Computed values

Hf3S4Se2 (space group C2/m), two-dimensional structure, 1 layer thick by PBE+D3(BJ) => average distance from each atom to its closest neighbor 2.561 Å, thickness d from the bottommost to the topmost atom 3.262 Å, cell length a 3.650 Å, lattice parameter b 18.94 Å
Th2Al (space group I4/mcm), (101)-oriented surface, 11.2-Å-thick slab by r2SCAN => average distance from each atom to its closest neighbor 3.060 Å, vertical distance between the film's topmost and bottommost nuclei 9.681 Å, smallest interatomic separation 2.829 Å
InGaS2 (space group P3m1), two-dimensional structure, 1 layer thick by PBE+D3(BJ) => average distance from each atom to its closest neighbor 2.448 Å, thickness d from the bottommost to the topmost atom 4.951 Å, cell length a 3.725 Å
Na2TeO3 (disodium tellurite) (space group Pma2), (100)-oriented surface, 10.6-Å-thick slab by r2SCAN => average distance from each atom to its closest neighbor 2.037 Å, vertical distance between the film's topmost and bottommost nuclei 8.253 Å, smallest interatomic separation 1.883 Å
NbW2Mo (space group Cmm2), (010)-oriented surface, 6.7-Å-thick slab by PBEsol => average distance from each atom to its closest neighbor 2.698 Å, vertical distance between the film's topmost and bottommost nuclei 4.566 Å, smallest interatomic separation 2.665 Å
SrSnP (space group P4/nmm), (100)-oriented surface, 4.3-Å-thick slab by PBEsol => average distance from each atom to its closest neighbor 2.589 Å, vertical distance between the film's topmost and bottommost nuclei 2.069 Å, smallest interatomic separation 2.438 Å
VNbO4 (space group I41md), (110)-oriented surface, 7.0-Å-thick slab by PBEsol => average distance from each atom to its closest neighbor 1.881 Å, vertical distance between the film's topmost and bottommost nuclei 6.676 Å, smallest interatomic separation 1.823 Å
HfTiGe2Te8 (space group Cm), sheet, 1 layer by rVV10 => average distance from each atom to its closest neighbor 2.764 Å, thickness d from the bottommost to the topmost atom 7.372 Å, cell length a 4.002 Å, lattice parameter b 11.06 Å
MgCdSe2 (space group Pmn21), (100) surface, 8.5 Å film by PBEsol => average distance from each atom to its closest neighbor 2.544 Å, vertical distance between the film's topmost and bottommost nuclei 6.883 Å, smallest interatomic separation 2.512 Å
NiCuAl3 (space group P3m1), (11-20)-oriented surface, 6.1-Å-thick slab by PBEsol => average distance from each atom to its closest neighbor 2.412 Å, vertical distance between the film's topmost and bottommost nuclei 4.198 Å, smallest interatomic separation 2.347 Å
corundum-type In2O3 (space group R-3c), (10-11) surface, 9.2 Å film by PBE => average distance from each atom to its closest neighbor 2.078 Å, vertical distance between the film's topmost and bottommost nuclei 8.933 Å, smallest interatomic separation 2.003 Å
BaAl2Si2 (space group Pnma), (010)-oriented surface, 6.4-Å-thick slab by PBE => average distance from each atom to its closest neighbor 2.633 Å, vertical distance between the film's topmost and bottommost nuclei 4.593 Å, smallest interatomic separation 2.446 Å
TiSn2S6 (space group C2/m), two-dimensional structure, 1 layer thick by PBE+D3(BJ) => average distance from each atom to its closest neighbor 2.504 Å, thickness d from the bottommost to the topmost atom 2.983 Å, cell length a 3.569 Å, lattice parameter b 18.77 Å
orthorhombic tridymite (silicon dioxide) (space group C2221), (110)-oriented surface, 8.8-Å-thick slab by PBE => average distance from each atom to its closest neighbor 1.604 Å, vertical distance between the film's topmost and bottommost nuclei 6.620 Å, smallest interatomic separation 1.538 Å
WCuAl4 (space group Cmme), (110)-oriented surface, 4.5-Å-thick slab by PBEsol => average distance from each atom to its closest neighbor 2.496 Å, vertical distance between the film's topmost and bottommost nuclei 2.935 Å, smallest interatomic separation 2.336 Å
AgCdIn (space group Fmmm), (110)-oriented surface, 4.7-Å-thick slab by LDA => average distance from each atom to its closest neighbor 2.775 Å, vertical distance between the film's topmost and bottommost nuclei 3.625 Å, smallest interatomic separation 2.729 Å